First-principles data

Crystal & Space group & Case & Functional & Result \\
\hline
CsK4AuSn4 & I-4 & share: 15 & PBE0 with 15% exact exchange & PBE0 band gap with 15% exact exchange 1.41 eV \\
iron dititanate & P1, triclinic & - & r2SCAN+U & volumetric mass density 4.46 g/cm³; energy above the lowest-energy combination of other phases 35 meV per atom \\